CaLa2ZrO6 (R-3); DFT-r2SCAN; elastic constant C13 42.22 GPa; elastic constant C33 148.5 GPa; elastic constant C44 50.04 GPa; Poisson's ratio (Hill average) 0.265; longitudinal speed of sound in a polycrystal 5.651 km/s; transverse speed of sound in a polycrystal 3.194 km/s
Ta2Ni (I4/mmm); PET-OMat-S (machine-learned potential) (remark: without LO-TO splitting); highest zone-center phonon frequency 200 cm-1
Ti3Pd (Pm-3n); HISS+SOC (remark: without LO-TO splitting); highest zone-center phonon frequency 294 cm-1
Ca2PdAu (Fm-3m), -0.5% isotropic strain within the (110) plane; MS2; density of states within about 0.2 eV of the Fermi level 0.449 states/eV per atom; mean Fermi velocity 7.128 10⁵ m/s; energy relative to the unstrained cell 0.342 meV/atom; mean in-plane stress, positive in tension -0.474 GPa